Calculated properties

[r²SCAN] In-Ga-O in the amorphous phase (In:Ga at. ratio 1:1), O atom (neighbours Ga at 1.82 Å (which has 4 O), Ga at 1.84 Å (4 O), In at 2.24 Å (6 O); 1.98 Å from the defect) at an O vacancy (charge +2; the missing O was bonded to 1 In and 2 Ga; nearest metals Ga at 2.2 Å, Ga at 2.3 Å, In at 2.5 Å, Ga at 2.8 Å and Ga at 3.6 Å) (remark: such values missed their lab check; a learned potential made the glass; the sign means little, as η is near 1): quadrupole coupling C_Q of ¹⁷O = 4.73 MHz, field-gradient asymmetry η = 0.97
[LAK with a full core hole on r2SCAN geometries] In-Ga-O in the amorphous phase (In:Ga at. ratio 1:2), O atom (neighbours Ga at 1.85 Å (which has 4 O), Ga at 1.90 Å (5 O), In at 2.11 Å (5 O); 2.6 Å from the defect) at an O vacancy (charge +2; the missing O was bonded to 3 Ga; nearest metals Ga at 1.8 Å, Ga at 2.1 Å, Ga at 2.8 Å, In at 3.1 Å and Ga at 3.5 Å), 1 eV broadening, energy scale calibrated to ZnO's measured peak (remark: such values missed their lab check; a learned potential made the glass): onset of the O K-edge absorption (where the cross-section reaches 0.25 Mb) = 532.63 eV, centroid of the O K-edge absorption (over 528 to 548 eV) = 538.96 eV, peak energy of the O K-edge absorption (1st of 2 peaks) = 534.6 eV, peak energy of the O K-edge absorption (2nd of 2 peaks) = 541.2 eV
[HSE06 on r2SCAN geometries] In-Ga-Zn oxide (amorphous, 1:3:6 metal atomic ratio), O atom (bonded to 1 Ga and 3 Zn; 2.78 Å from the defect) at interstitial H (charge -1; as H on metal; nearest metals Zn at 1.7 Å, Ga at 1.9 Å, Zn at 2.1 Å, Ga at 2.4 Å and Zn at 2.9 Å) (remark: such values missed their lab check; a learned potential made the glass; usually not the lowest form at this charge; the sign means little, as η is near 1): quadrupole coupling C_Q of ¹⁷O = 3.74 MHz
[GGA-PBEsol] rock salt-type AlN:Mg,Hf (25% Mg, 25% Hf, relative to all cations), stress-free, one quasi-random Al24Mg12Hf12N48 cell (remark: the same calculation in r2SCAN+rVV10 missed its lab check): energy relative to the wurtzite phase = -152.6 meV per formula unit
[optB88-vdW//rev-vdW-DF2] the reaction CH3OH* → CH3O* + H* on Ru(0001) precovered with 3.1 Me-amd per nm², 1.59 nm² cell, Me-amd: N,N'-dimethylacetamidinate (remark: not checked against measurements): reaction energy (each species adsorbed separately) = -0.28 eV
[PBE0-D3(BJ)//ωB97X-D3(BJ)] TaBr5···(CH3)3CNH2 reactant complex on the gas-phase protonolysis pathway to Ta((CH3)3CNH)Br4 + HBr, singlet (remark: not checked against measurements): enthalpy at 298 K relative to the separated reactants = -118.9 kJ/mol
[DD-RSH-CAM] MgZn3Se4 [P-43m], Re on Mg's site, an ordered alloy: distance from the Re atom to its nearest neighbour, Se (charge 0) = 2.59 Å, displacement of the Re atom from the lattice site (charge 0) = 0.01 Å
[RPBE//rev-vdW-DF2] CH2CHCHCH2* → CH2CHCCH2* + H* on Rh(211) precovered with 5.6 O/nm², 1.07 nm² cell (remark: not checked against measurements; the layer rearranges into a higher form than its reference, and a lower one may exist; the search may have missed a lower arrangement of the layer): reaction energy (each species adsorbed separately) = 0.95 eV
[HSE] rutile TiO2 [P42/mnm], Mg on Ti's site next to a vacancy of O, charge +1, spin 1/2, about C1 symmetry, nucleus: Ti with 5 O at 1.75 to 1.99 Å, 1.99 Å from the atom with the most spin (remark: this charge is never the stable one): principal ⁴⁷Ti hyperfine value (smallest in size) = 4.60 MHz, principal ⁴⁷Ti hyperfine value (middle in size) = 5.09 MHz, principal ⁴⁷Ti hyperfine value (largest in size) = 5.27 MHz, core-polarization part of the isotropic ⁴⁷Ti hyperfine coupling = -1.57 MHz
[r2SCAN+rVV10] InMe3 adsorbed on GaN(10-10), with one F on each top Ga and one H on each top N, coverage 1.01 per nm², intact (remark: at best metastable, as a reacted form is lower in r2SCAN+rVV10): shortest bond from adsorbate In to surface F = 2.44 Å, largest change in In-C bond length on adsorption = 0.016 Å
[GGA-PBEsol] ZrO2 + 6.25 at.% Y + 3.12 at.% Mo (cation basis), orthorhombic Pbca, antipolar, stress-free, one quasi-random Zr29Y2MoO64 cell (remark: not checked against measurements): energy relative to the polar Pca21 phase = -10.7 meV per formula unit
[PBEsol on r2SCAN+rVV10 geometries] a free-standing (001) film of 6 cation layers cut from monoclinic (P21/c) Hf0.5Zr0.5O2, Hf and Zr in alternate planes, 2×1 cell, bare, doped with 1 Ba for Hf and 1 O vacancy per 53 Å² cell, dopants in the outermost cation layer at the face with the lower vacuum level before doping (remark: the same calculation in r2SCAN+rVV10 missed its lab check; includes a lasting rearrangement of the host): segregation energy from the film's middle (negative if favorable) = -3.147 eV per Ba
[LDA on r2SCAN+rVV10 geometries] a shorted capacitor of polar (Pca21) Hf0.5Zr0.5O2 (001) between Ti-ended TiN(111) electrodes, 8 cation planes thick, ordered alloy, rock-salt TiN strained to fit the film, abrupt single-domain model, polarization counted from cubic fluorite, with Al in place of the metal of the electrode's first plane at its top interface, polarized toward the top interface (remark: not checked against measurements; the film became distorted at an interface): out-of-plane electric field in the film (negative if it opposes the polarization) = -3.3 MV/cm
[RPBE//rev-vdW-DF2] decomposition of HI* to H* and I* on the (10-12) surface of TaSi2, Si-terminated and precovered with 6.5 I per nm², 1.53 nm² cell (remark: the barrier may be too high, as the path starts above the reactants' lowest state; the layer rearranges into a higher form than its reference, and a lower one may exist; the search may have missed a lower arrangement of the layer): energy of the transition state relative to the gas-phase reactant = 1.63 eV, energy of the transition state less that on the clean surface, both relative to the gas = 1.50 eV
[GGA-PBEsol] B at the (530)[001] Σ17 symmetric tilt GB in bcc W, one solute atom per 0.88 nm² (remark: the same calculation in r2SCAN missed its lab check): segregation energy from an interstitial site in bulk W (negative if bound) (most stable site) = -3.86 eV
[HISS] unsaturated bond on a Si atom bonded to three other Si atoms, close to the interface of SiO2 on Si(001), model 3, 0.8 Å into the Si from interface 2, total charge 0, reaction: Si• + H2O → Si-OH + H (remark: one path at one site in one model; the bonds that change differ from those named; the released atom ends up bonded, not free; the reactants have a lower arrangement; not checked against measurements): forward barrier = 1.04 eV
[r²SCAN] amorphous In-Ga-Zn oxide (In:Ga:Zn = 4:1:1), O atom (bonded to 2 In and 1 Ga; to 3 In without the defect; 3.26 Å from the defect) at interstitial H (charge +1; as a hydroxyl; nearest metals Ga at 2.7 Å, Ga at 2.7 Å, In at 2.8 Å, In at 2.8 Å and In at 3.0 Å) (remark: such values missed their lab check; a learned potential made the glass; the sign means little, as η is near 1): quadrupole coupling C_Q of ¹⁷O = 2.89 MHz, field-gradient asymmetry η = 0.93
[rev-vdW-DF2] bare Cu(100) surface, ordered monolayer of the amine C10H6F17N (R-NH2 → RNH2*, R = 1H,1H,2H,2H-perfluorodecyl), 2.63 molecules per nm², 1 per cell (remark: this kind of calculation missed its lab check; such tilts were far too large): tilt of the tails from the surface normal = 51 degrees
[harmonic transition-state theory on optB88-vdW//rev-vdW-DF2] the reaction cyclo[C(CCH2)CCHCHCH]* → cyclo[CCCHCHCH]* + CH2C* on Co/Si-terminated CoSi2(110) (remark: the same calculation in rev-vdW-DF2 missed its lab check on barriers; the barrier may be too low, as DFT didn't follow the whole path): log10 of the forward rate constant in s⁻¹ (200 °C) = -5.1, log10 of the forward rate constant in s⁻¹ (300 °C) = -1.8, log10 of the forward rate constant in s⁻¹ (400 °C) = 0.5
[GGA-PBEsol] orthorhombic RhSi [Pnma], carbon atoms inserted at random interstitial positions, 6.0 per 100 lattice sites (remark: the interstitials may not be on their most stable site; a cell changed shape, which a film might not allow): root-mean-square displacement of the atoms from their lattice sites = 0.17 Å, largest principal strain against the perfect crystal at equal volume (in any cell, uncertain by up to 2 points) = 8.9 %, mean number of Si neighbors of an interstitial = 2, mean number of Rh neighbors of an interstitial = 3
[PBEsol on r2SCAN geometries] cubic RuTi [Pm-3m], Nb impurity, rich limits set by the pure elements or spontaneous vacancies, ignoring other compounds (remark: the same calculation in r2SCAN missed its lab check; this route is in doubt): equilibrium activation energy of diffusion by Ru vacancies, from its most stable site (Ru-rich) = 8.92 eV, equilibrium activation energy of diffusion by Ru vacancies, from its most stable site (Ti-rich) = 5.37 eV
[PBEsol on rescaled r2SCAN geometries] Au [Fm-3m], free-standing 1.19 nm thick (111) film, 5 atomic layers, with 6.8 N atoms/nm² adsorbed in an ordered layer on the top face: density of states at the Fermi level (per atom of the conductor) = 0.326 states/(eV atom)
[LAK on r2SCAN geometries] In-Zn-O in the amorphous phase (In:Zn at. ratio 1:2), O atom (bonded to 1 In and 3 Zn at 1.96 to 2.28 Å), defect-free, quenched sample 6 (remark: such values missed their lab check; a learned potential made the glass): quadrupole coupling C_Q of ¹⁷O = -1.13 MHz
[transition-state theory on rev-vdW-DF2//r2SCAN+rVV10] OH-terminated α-cristobalite SiO2(101) with 4.9 OH nm⁻² as single silanols, reaction Y-O-H* + ZnEt2 → Y-O-ZnEt* + C2H6 (next cycle's ligand exchange; following O-H* + YCp3 → O-Y(C5H5)2* + CpH and then O-Y(C5H5)2* + H2O → O-Y(C5H5)(OH)* + CpH and then O-Y(C5H5)(OH)* + H2O → O-Y(OH)2* + CpH; the grafted Y is bonded to three O and one OH of the surface), 1.63 nm² cell (remark: r2SCAN+rVV10 missed its lab check on barriers; a surface group had already gained or lost an atom, unlike in the equation; the reference surface relaxed to a lower form; the starting fragment isn't quite the equation's): log10 of the rate constant of crossing the barrier in s⁻¹ (from the adsorbed state, 300 °C) = 3.6, log10 of the rate constant of crossing the barrier in s⁻¹ (from the adsorbed state, 400 °C) = 5.1